First-principles data

r²SCAN predicts that Y2IrInC (P4/mmm) has a formation energy per atom of -0.62 eV atom⁻¹. r²SCAN predicts that tetragonal ordered Cs$_{0.5}$Rb$_{0.5}$ClF$_{4}$ (I$\bar{4}$) has a formation energy per atom of -1.53 eV atom⁻¹. r²SCAN predicts that CoPtGe4 (R-3m) has a formation energy per atom of -0.15 eV atom⁻¹. r2SCAN+U predicts that monoclinic Ag$_{3}$NpCl$_{7}$ (Cm) has a formation energy per atom of -1.25 eV atom⁻¹. r²SCAN gives Lu6NpO12 (R-3) a formation energy per atom of -3.75 eV atom⁻¹. r²SCAN predicts that orthorhombic Be$_{4}$H$_{7}$Br (Pmn2$_{1}$) has a formation energy per atom of -0.19 eV atom⁻¹. r²SCAN predicts that orthorhombic Rh$_{2}$Al (Pnma) has a formation energy per atom of -0.71 eV atom⁻¹. r²SCAN gives tetragonal CaCoIrSi$_{2}$ (I$\bar{4}$m2) a formation energy per atom of -0.79 eV atom⁻¹. r²SCAN predicts that orthorhombic LaNiGe$_{3}$ (Cmmm) has a formation energy per atom of -0.63 eV atom⁻¹. r²SCAN gives tetragonal CaY$_{2}$SnN (P4/mmm) a formation energy per atom of -1.19 eV atom⁻¹. r²SCAN predicts that Ba2AcSbO6 (R-3) has a formation energy per atom of -2.81 eV atom⁻¹. r²SCAN gives Ca2Co17 (R-3m) a formation energy per atom of 0.04 eV atom⁻¹. r²SCAN gives tetragonal Sr$_{2}$Pt$_{3}$ZnSn$_{4}$ (P$\bar{4}$m2) a formation energy per atom of -0.75 eV atom⁻¹. r²SCAN predicts that tetragonal Ti$_{2}$MnB$_{2}$ (P4/mbm) has a formation energy per atom of -0.75 eV atom⁻¹. r²SCAN predicts that Ca3Ni2In2 (Pbcm) has a formation energy per atom of -0.35 eV atom⁻¹. r2SCAN+U predicts that triclinic FePuF$_{6}$ (P$\bar{1}$) has a formation energy per atom of -3.35 eV atom⁻¹.